We ran PET-MAD-S 1.6 (machine-learned potential) on rhombohedral Hf2TiN2 [R-3m, No. 166] and found that its single-crystal elastic constant C44 is 122.4 GPa, its ν (Hill average) is 0.227, its longitudinal wave velocity of the polycrystalline aggregate is 5.656 km s⁻¹, its polycrystalline shear wave velocity is 3.360 km s⁻¹ and its Debye temperature ΘD from the average sound velocity is 472.4 K.
When trigonal Hf2Zr2O [P-3m1, No. 164] is calculated with HSE12s (remark: doubtful: the cell is unstable against strain in DFT), the single-crystal elastic constant C44 is 72.39 GPa, the ν (Hill average) is 0.278, the longitudinal wave velocity of the polycrystalline aggregate is 4.803 km s⁻¹, the polycrystalline shear wave velocity is 2.665 km s⁻¹ and the Debye temperature ΘD from the average sound velocity is 332.2 K.
When tetragonal ordered Mg0.5Cd0.5O [I-42d, No. 122] is calculated with PET-OMAD-S (machine-learned potential), the single-crystal elastic constant C44 is 46.56 GPa, the ν (Hill average) is 0.373, the longitudinal wave velocity of the polycrystalline aggregate is 5.474 km s⁻¹, the polycrystalline shear wave velocity is 2.464 km s⁻¹ and the Debye temperature ΘD from the average sound velocity is 344.3 K.
We ran PBEsol on rhombohedral ZrTeH2 [R3m, No. 160] and found that its single-crystal elastic constant C44 is 39.54 GPa, its ν (Hill average) is 0.234, its longitudinal wave velocity of the polycrystalline aggregate is 5.121 km s⁻¹, its polycrystalline shear wave velocity is 3.017 km s⁻¹ and its Debye temperature ΘD from the average sound velocity is 416.0 K.
We ran BLYP on RuPtP [F-43m] and found that its single-crystal elastic constant C44 is 30.36 GPa, its ν (Hill average) is 0.356, its longitudinal wave velocity of the polycrystalline aggregate is 4.776 km s⁻¹, its polycrystalline shear wave velocity is 2.258 km s⁻¹ and its Debye temperature ΘD from the average sound velocity is 301.9 K.
We ran PET-OMat-S (machine-learned potential) on CdMg3O4 [R-3m] and found that its single-crystal elastic constant C44 is 78.71 GPa, its ν (Hill average) is 0.243, its longitudinal wave velocity of the polycrystalline aggregate is 7.265 km s⁻¹, its polycrystalline shear wave velocity is 4.233 km s⁻¹ and its Debye temperature ΘD from the average sound velocity is 635.6 K.
When RhSn [P63/mmc] is calculated with PET-OMAD-S (machine-learned potential), the single-crystal elastic constant C44 is 95.54 GPa and the ν (Hill average) is 0.391.
When tetragonal CsRb2Au3 [P4/mmm, No. 123] is calculated with PET-OMat-S (machine-learned potential), the single-crystal elastic constant C44 is 6.90 GPa, the ν (Hill average) is 0.251, the longitudinal wave velocity of the polycrystalline aggregate is 1.796 km s⁻¹, the polycrystalline shear wave velocity is 1.036 km s⁻¹ and the Debye temperature ΘD from the average sound velocity is 101.4 K.
We ran MACE-MPA-0 (machine-learned potential) on Cd2SnSiP4 [I-42m] and found that its single-crystal elastic constant C44 is 36.01 GPa, its ν (Hill average) is 0.330, its longitudinal wave velocity of the polycrystalline aggregate is 4.927 km s⁻¹, its polycrystalline shear wave velocity is 2.483 km s⁻¹ and its Debye temperature ΘD from the average sound velocity is 287.0 K.
When rhombohedral Ga2SnSiSe2 [R3m, No. 160] is calculated with r2SCAN+rVV10, the single-crystal elastic constant C44 is 12.98 GPa and the ν (Hill average) is 0.255.
We ran MACE-MPA-0 (machine-learned potential) on tetragonal Li2GaScO4 [I-4, No. 82] and found that its single-crystal elastic constant C44 is 60.88 GPa and its ν (Hill average) is 0.294.
When rhombohedral MgAgCl3 [R-3, No. 148] is calculated with PET-OMAD-S+D3(BJ) (machine-learned potential), the single-crystal elastic constant C44 is 6.18 GPa, the ν (Hill average) is 0.398, the longitudinal wave velocity of the polycrystalline aggregate is 4.062 km s⁻¹, the polycrystalline shear wave velocity is 1.670 km s⁻¹ and the Debye temperature ΘD from the average sound velocity is 204.8 K.